Task: estimate the r2SCAN+rVV10 result for TiIr₃ (100)/ErSb (100).
Answer: separation work 3.12 J/m^2, closest atomic contact across the interface 2.64 Å and contact potential difference Φ(TiIr₃) − Φ(ErSb) 1.03 eV

Q: What does r2SCAN+rVV10 with HSE06 band edges give for monolayer HfNBr stacked on monolayer MoSi₂N₄ (remark: this method failed a lab check: barrier for holes)?
A: The VBO (MoSi₂N₄ − HfNBr) is 1.026 eV.

Task: estimate the r2SCAN with HSE06 band edges result for amorphous HfSiO₄ covered by crystalline Ru₃Pt, with 7 interfacial O atoms per nm² (remark: a learned potential made the glass; doubtful).
Answer: hole injection barrier 2.921 eV

Task: estimate the r2SCAN+rVV10 with HSE06 band edges result for Sn (100) deposited on Ag₂SO₄ (011) (remark: this method failed a lab check: a barrier's change between two metals on one substrate).
Answer: electron injection barrier 1.42 eV and hole injection barrier 1.75 eV

Q: What does r2SCAN+rVV10 give for I4/mmm In(101) on P3121 BaZnO2(10-10)?
A: The closest atomic contact across the interface is 2.23 Å and the interface dipole Δ is 0.48 eV.

Task: estimate the r²SCAN result for P in place of Si at the interface of SiO2 on Si(001), abrupt model (1.69×10¹⁴ per cm²) (remark: includes band bending; an idealized interface; this method failed its lab check).
Answer: dopant-induced potential step at the SiO₂/Si interface (positive when SiO₂ bands rise relative to Si) -0.66 eV

Q: What does r2SCAN+rVV10 give for Cr₂AlC (0001)/BeO (112̄0) (remark: this method failed a lab check: work of separation)?
A: The separation work is 1.37 J/m^2.

Q: What does r2SCAN+rVV10 give for F-43m InAs(110) on I-42d ZnSnSb2(110) (remark: not checked against measurements)?
A: The VBO (InAs − ZnSnSb₂) is -0.65 eV and the CBO (InAs − ZnSnSb₂) is -0.67 eV.

Task: estimate the HSE result for I-42d ZnSnAs2(110) on P-4m2 AlInP2(100) [zincblende (110)] (remark: not checked against measurements).
Answer: VBO (ZnSnAs₂ − AlInP₂) 0.73 eV and CBO (ZnSnAs₂ − AlInP₂) -0.80 eV

Q: What does dielectric-dependent PBE0 give for the amorphous Nb₀.₇Hf₀.₃O₂.₀₁N₀.₂₂/GaN insulator-semiconductor interface (remark: a learned potential made the glass)?
A: The computed gate dielectric bandgap is 4.440 eV.

Q: What does r2SCAN+rVV10 give for Si (100)/Sr₂In₂O₅ (100)?
A: The closest atomic contact across the interface is 1.64 Å and the interface dipole Δ is 0.53 eV.

Task: estimate the r²SCAN result for an In/GaN (0001) stack.
Answer: interfacial energy per unit area (γ_int) 1.00 J/m^2